Computed values

Compound & Case & Functional & Remark & Result \\
\hline
otherwise H-covered Si(001)-2×1 & reaction C2H4(g) → C2H4* (addition to dangling bonds; one C atom bonds to each site) at the two atoms of one dimer (bare Ge and bare Ge), 2.36 nm² cell & transition-state theory on RPBE//r²SCAN+rVV10 & r2SCAN+rVV10 missed its lab check on barriers & common logarithm of the barrier-crossing frequency per free site, in s⁻¹, from the gas at 1 Torr and 400 °C -0.2; common logarithm of the barrier-crossing frequency per free site, in s⁻¹, from the gas at 1 Torr and 600 °C 0.3; common logarithm of the barrier-crossing frequency per free site, in s⁻¹, from the gas at 1 Torr and 800 °C 0.7; common logarithm of the barrier-crossing frequency per free site, in s⁻¹, from the gas at 1 Torr and 1000 °C 0.9 \\
H-terminated Si(110) (one H per surface Si atom) & etch step (*Si)(*SiH)2SiH + H2O(g) → (*Si)(*SiH)2Si(OH) + H2(g) (H2O replacing H), 1.25 nm² cell & transition-state theory on HSE06-D3(BJ)//r²SCAN+rVV10 with a CCSD(T) cluster correction & r2SCAN+rVV10 missed its lab check on barriers & log10 of the elementary-step rate per free surface site in s⁻¹ from the gas at p = 1 Torr and T = 25 °C -25.5; log10 of the elementary-step rate per free surface site in s⁻¹ from the gas at p = 1 Torr and T = 250 °C -13.6; log10 of the elementary-step rate per free surface site in s⁻¹ from the gas at p = 1 Torr and T = 600 °C -7.2; base-10 logarithm of the first-order rate constant in s⁻¹ for reaction of the adsorbed reactant at 25 °C -19.2 \\
amorphous SiO2 with 4.1 Si-CH3 per nm² & etch step (*O)2Si(CH3)2 + H2O(g) → (*O)2Si(CH3)(OH) + CH4(g) (H2O replacing CH3), at the Si that starts bonded to O at 1.64, O at 1.65, C at 1.84 and C at 1.85 Å, whose 1.85 Å bond breaks, 1.45 nm² cell & transition-state theory on rev-vdW-DF2//r²SCAN+rVV10 & r2SCAN+rVV10 missed its lab check on barriers; may include the release of crowding strain; one patch of a glass that a learned potential made; one site of one small amorphous model & log10 of the elementary-step rate per free surface site in s⁻¹ from the gas at p = 1 Torr and T = 25 °C -27.3; log10 of the elementary-step rate per free surface site in s⁻¹ from the gas at p = 1 Torr and T = 250 °C -14.8; log10 of the elementary-step rate per free surface site in s⁻¹ from the gas at p = 1 Torr and T = 600 °C -7.9; base-10 logarithm of the first-order rate constant in s⁻¹ for reaction of the adsorbed reactant at 25 °C -23.0; base-10 logarithm of the first-order rate constant in s⁻¹ for reaction of the adsorbed reactant at 250 °C -8.5; base-10 logarithm of the first-order rate constant in s⁻¹ for reaction of the adsorbed reactant at 600 °C -0.9 \\
Ge(100)-(2×1) slab fully Cl-capped at the dimers, one Cl per dimer atom & etch step (*Ge)GeCl3 + H(g) → *Ge• + GeHCl3(g) (H• breaking the last Ge-Ge back bond; once the site has reacted with 2 Cl2), 1.28 nm² cell & transition-state theory on r²SCAN+rVV10 & this method missed its lab check on barriers; includes the strain of a crowded layer; semilocal DFT tends to lower or remove radicals' barriers & log10 of the gas-surface reaction rate per open site in s⁻¹ at 1 Torr and 25 °C, gas phase as the initial state 1.7; log10 of the gas-surface reaction rate per open site in s⁻¹ at 1 Torr and 250 °C, gas phase as the initial state 3.2; log10 of the gas-surface reaction rate per open site in s⁻¹ at 1 Torr and 600 °C, gas phase as the initial state 4.0 \\